DFT results

Within harmonic transition-state theory on RPBE//rev-vdW-DF2, decomposition of AlH₃(N(CH₃)₃)* into AlH₂(N(CH₃)₃)* and H* on Ru(0001) with a preadsorbed O layer of 9.8 nm⁻² (in-plane cell area 1.02 nm²) (remark: the layer rearranges into a higher form than its reference, and a lower one may exist; any barrier to entering the layer is left out; may be too fast, as any rise to the separated fragments isn't counted) is found to have a log10(reaction probability per collision from the gas) at 300 °C, site blocking by the layer ignored of 0.0.
Within harmonic transition-state theory on RPBE//rev-vdW-DF2, CH₃CH₂I* → CH₂CH₂I* + H* on Mo(110) already carrying 3.6 × 10¹⁴ PF₃/cm² (in-plane cell area 1.12 nm²) (remark: any barrier to entering the layer is left out; the saddle is mainly another motion than the bond's breaking; further bonds break past the saddle) is found to have a log10(reaction probability per collision from the gas) at 300 °C, site blocking by the layer ignored of -3.1.